First-principles data

Task: estimate the PET-MAD-S 1.6 (machine-learned potential) result for a neutral niobium vacancy (V_Nb) in ordered Ta₀.₅Nb₀.₅C (R-3m, rhombohedral) (28 atoms per supercell, pure elements as reference).
Answer: formation energy 3.95 eV

Q: What does PET-MAD-S 1.6 (machine-learned potential) give for a neutral hafnium vacancy (V_Hf) in Cu₂HfP₂ (P-3m1, trigonal) (30 atoms per supercell, pure elements as reference)?
A: The formation energy is 3.61 eV.

Q: What does PBE+D3 give for neutral hydrogen in an interstitial position (Hᵢ) in InGa₃Al₂N₆ (P3m1, trigonal) (36 atoms per supercell, pure elements as reference) (remark: doubtful: it includes the strain energy of another functional's geometry)?
A: The formation energy is 1.23 eV.

Task: estimate the PBEsol result for a neutral silicon vacancy (V_Si) (14-fold site) in ordered Hf₀.₅Ti₀.₅Si₂ (F222, orthorhombic) (36 atoms per supercell, pure elements as reference).
Answer: formation energy 2.61 eV

Q: What does r2SCAN give for a neutral nitrogen vacancy (V_N) (site 2 of 6) in ScIn₃Al₂N₆ (P3m1, trigonal) (36 atoms per supercell, pure elements as reference) (remark: doubtful: it includes the strain energy of another functional's geometry)?
A: The formation energy is 2.56 eV.

Q: What does LDA give for a neutral oxygen vacancy (V_O) in HfSiO₄ (hafnium silicate) (I4₁/amd, tetragonal) (36 atoms per supercell, pure elements as reference) (remark: doubtful: it includes the strain energy of another functional's geometry)?
A: The formation energy is 6.52 eV.

Q: What does PBE give for a neutral oxygen vacancy (V_O) (site 3 of 5) in TaNbO₅ (Pm, monoclinic) (28 atoms per supercell, pure elements as reference)?
A: The formation energy is 5.37 eV.

Task: estimate the PBE result for a neutral aluminum vacancy (V_Al) (next to 6 Al and 4 Ni) in Rh₂Ni₃Al₁₀ (P4/mmm, tetragonal) (30 atoms per supercell, pure elements as reference) (remark: doubtful: it includes the strain energy of another functional's geometry).
Answer: formation energy 1.28 eV

Task: estimate the PBEsol result for a neutral native nitrogen interstitial (Nᵢ) in InGaNAs (R3m, rhombohedral) (-1% biaxial strain in the (0001) plane of the ordered structure, 28-atom supercell, referenced to the pure elements) (remark: doubtful: it includes the strain energy of another functional's geometry).
Answer: formation energy 1.94 eV

Q: What does PET-OMat-S (machine-learned potential) give for a neutral rhodium vacancy (V_Rh) in Fe₄RhCo₃ (P4/mmm, tetragonal) (32 atoms per supercell, pure elements as reference)?
A: The formation energy is 1.39 eV.

Task: estimate the LDA result for a neutral oxygen vacancy (V_O) (next to 3 Cu and 1 Zn) in CuZnO₂ (P3m1, trigonal) (36 atoms per supercell, pure elements as reference).
Answer: formation energy 2.40 eV

Task: estimate the PBEsol+D3(BJ)-ATM result for a neutral hafnium vacancy (V_Hf) in a sheet of HfSe₂ (hafnium diselenide) (Hf-rich case, periodic cell with 36 atoms) (remark: doubtful: it includes the strain energy of another functional's geometry).
Answer: formation energy 7.20 eV